Crystal	Symmetry	Functional	Remark	Energy of mixing from KBr and KH in the Fm-3m structure [meV/atom]
K2HBr	P4/mmm	rSCAN	doubtful: it includes the strain energy of another functional's geometry	67.09